First-principles data

[r²SCAN] Hf2N2Te (No. 139): magnetic moment per atom = 0.0 μB per atom
[GGA-PBE] AgNaBr2 (No. 166): magnetic moment per atom = 0.0 μB per atom